First-principles data

Within HSE06, VSnO4 in I41md (moments aligned ↑↑↓↓) is found to have a maximum local spin moment of 0.993 Bohr magnetons.
Ca2Co3Ge2 in Pmma was studied in GGA-PBE, where its maximum local spin moment equals 1.380 Bohr magnetons.
Rh4CoSi2 in R-3m (all spins aligned parallel) was studied in HSE12s, where its maximum local spin moment equals 2.432 Bohr magnetons.
Sr3NiN2O in P4/mmm (cell parameters taken from Ba3NiN2O) was studied in LDA, where its maximum local spin moment equals 0.889 Bohr magnetons.
Within DD-r²SCANH, Ca3HfTiMnO9 in P3m1 is found to have a maximum local spin moment of 2.856 Bohr magnetons.
LaFeO3 in P4mm was studied in PBEsol+SOC, where its maximum local spin moment equals 3.576 Bohr magnetons and its highest atom-resolved orbital moment m_L in absolute value equals 0.030 Bohr magnetons. In the lab, LaFeO3 (Pnma) shows an ordered moment of 4.6 μB (for Fe).
C6H23N3NiO7Te in P-1 was studied in rMGGAC, where its maximum local spin moment equals 1.712 Bohr magnetons.
Within N12-SX, GdTe2 in P4/nmm is found to have a maximum local spin moment of 6.877 Bohr magnetons.
SrOsF6 in R-3m was studied in LDA, where its maximum local spin moment equals 1.540 Bohr magnetons.
cubic CaMnO3 was studied in r²SCAN+rVV10 (remark: not the ground state), where its maximum local spin moment equals 2.498 Bohr magnetons. Experiment gives CaMnO3 (orthorhombic perovskite, Pnma) an ordered moment of 2.75 μB (for Mn).
Within SCAN, BaCaRuGaO6 in F-43m (remark: not the ground state) is found to have a maximum local spin moment of 1.940 Bohr magnetons.
Within HSE06, FeAlO4 in I41md is found to have a maximum local spin moment of 2.546 Bohr magnetons.
TiTaO4 in C2/m was studied in r²SCAN, where its maximum local spin moment equals 0.785 Bohr magnetons.
Within PBEsol+U, SrFeBi2O6 in R3 is found to have a maximum local spin moment of 4.086 Bohr magnetons.
MnC18N5H16O4 in P-1 (+3% uniaxial strain along [001]) was studied in RS-DDH, where its maximum local spin moment equals 3.451 Bohr magnetons.
AgNi2IO6 in R3 (+2% (0001) biaxial strain, out-of-plane dimension fixed) was studied in GAM (remark: not the ground state), where its maximum local spin moment equals 1.550 Bohr magnetons.